First-principles data

crystal & system & theory & result \\
\hline
InI3 adsorbed on α-cristobalite SiO2(101) with 4.9 × 10¹⁴ single silanols per cm² & molecular adsorption, coverage 0.61 nm⁻² & r²SCAN+rVV10 & deformation energy of the surface 0.24 eV; deformation energy of the adsorbate 0.09 eV; interaction energy of the deformed adsorbate and surface -1.51 eV; nonlocal dispersion term of the adsorption energy -0.35 eV; zero-point energy change on adsorption 0.01 eV; highest harmonic wavenumber of the adsorbate 218 cm-1 \\
AlMe2Cl adsorbed on bare α-Al2O3(0001) & molecular adsorption, coverage 0.73 nm⁻² & r²SCAN+rVV10 & deformation energy of the surface 2.24 eV; deformation energy of the adsorbate 3.43 eV; interaction energy of the deformed adsorbate and surface -10.13 eV; nonlocal dispersion term of the adsorption energy -0.45 eV \\
InMe3 adsorbed on bare monoclinic HfO2(-111) & molecular adsorption, coverage 0.76 nm⁻² & r²SCAN+rVV10 & deformation energy of the surface 0.39 eV; deformation energy of the adsorbate 0.60 eV; interaction energy of the deformed adsorbate and surface -2.57 eV; nonlocal dispersion term of the adsorption energy -0.46 eV \\
Si2Cl6 adsorbed on Si(111), with one CH3 on each top Si atom & coverage 0.87 per nm², intact & r²SCAN+rVV10 & deformation energy of the surface 0.00 eV; deformation energy of the adsorbate 0.07 eV; interaction energy of the deformed adsorbate and surface -0.47 eV; nonlocal dispersion term of the adsorption energy -0.34 eV \\